First-principles data

Compound & Space group & System & Theory & Remark & Result \\
\hline
Nb₄AlB(101) surface & P4/mcc & 5.8 Å thick film & HSE12 & - & electronic DOS in a window of about ±0.2 eV centered on the Fermi energy 0.525 states/eV per atom \\
Cs₄AuBr₃ & Cmmm & neutral gold-on-bromine antisite defect (AuBr) (site 2 of 2), 32-site supercell, all Δμ = 0 relative to the elemental phases & HSE06 & - & ΔEf 3.4 eV \\
Sr₂Ca₄SeTe₅ & C2/m & - & r²SCAN & - & formation energy -2.0 eV per atom \\
ZrTiSn & - & (001) film, about 8 Å thick (on the ordered crystal's own axes), with Ga for the outermost Sn & HSE06 & doubtful: this k-mesh is coarse for a metal & work function Φ 3.5 eV \\
Ti₅O & C2/c & neutral nitrogen interstitial (Nᵢ), 36 atoms/cell & BEEF-vdW & - & electronic DOS in a window of about ±0.4 eV centered on the Fermi energy 0.859 states/eV per atom \\
wurtz-stannite Li₂CdGeS₄ & - & neutral vacant cadmium site (VCd), 32 atoms/cell & r²SCAN & - & total spin magnetic moment of the cell 2 μ_B; maximum spin magnetic moment on a single atom 0.456 μ_B \\
In₂Al₃BAs₆ & Cm & neutral vacant aluminum site (VAl) (site 1 of 3), 36-site supercell, all Δμ = 0 relative to the elemental phases & SevenNet-l3i5+D3(BJ) (machine-learned potential) & - & ΔEf 2.0 eV \\
LaFeAl₂O₆ & R3 & fluorine incorporated on the oxygen sublattice (FO) (site 1 of 2), dopant: F, 16.7% & WC & not the ground state & calculated widest band gap in the vicinity of the Fermi level 1.188 eV; calculated E_LUMO − E_HOMO 0.279 eV \\
stannite-type CuMn2InSe4 & I-42m & Ag substituting for Mn, 1 in 8 & rev-vdW-DF2 & - & total spin magnetic moment of the cell 4 μ_B; maximum spin magnetic moment on a single atom 4.074 μ_B \\
PbSnSSe(10-10) surface & R-3m & 6.0 Å thick film & PBEsol & - & calculated band gap Eg 0.6 eV \\
Cd₂Hg₃S₃Se₂ & Imm2 & antimony incorporated on the selenium sublattice (SbSe) (site 2 of 2), 1 of 6 replaced & TM & doubtful: it includes the strain energy of another functional's geometry & substitution energy E_sub 1.8 eV \\
Sr₂Ni₃(10-10) surface & P-3m1 & 3.5 Å thick film & PBEsol+SOC & doubtful: it includes the strain energy of another functional's geometry & γ_surf 1.2 J m⁻² \\
MoPt₂(100) surface & Immm & 5.5 Å thick film & vdW-DF3-opt1 & - & electronic DOS in a window of about ±0.2 eV centered on the Fermi energy 0.521 states/eV per atom \\
Y₂Pd₂Ga(101) surface & P4/mbm & 11.5 Å thick film & HSE06 & - & electronic DOS in a window of about ±0.2 eV centered on the Fermi energy 0.483 states/eV per atom \\
SrCa5Se6 & P-62m & - & LDA & doubtful: it includes the strain energy of another functional's geometry & mixing enthalpy with respect to P63/mmc CaSe and P63/mmc SrSe 6.774 meV/atom \\
BeTlSbCl₆ & P3 & sheet, 2L & r2SCAN+rVV10 & - & harmonic mean of the directional hole effective masses 4.405 mₑ \\